| compound | symmetry | case | method | result |
|---|---|---|---|---|
| rhombohedral MgGeN2 | R-3m | - | vdW-DF-C09 | harmonic mean of the directional hole effective masses 0.679 mₑ; Hill shear modulus 155.7 GPa; E_VRH 364.5 GPa; elastic stiffness constant C11 439.2 GPa; elastic stiffness constant C12 98.58 GPa |
| trigonal ZrSi2C2Sn | P3m1 | - | DFT (PBE) | electronic density of states near the Fermi level (within about 0.2 eV) 0.560 states/eV per atom |
| monoclinic CoMgNaF6 | C2 | - | r2SCAN meta-GGA | maximum local spin moment 3.240 μ_B |
| monoclinic ordered Ga0.5Al0.5 | C2/m | (001) plane strained biaxially by +1% | DFT (PBEsol) | average electron speed at the Fermi level 13.05 10⁵ m/s; strain energy Es 1.366 meV per atom; average in-plane stress (tensile positive) 1.332 GPa |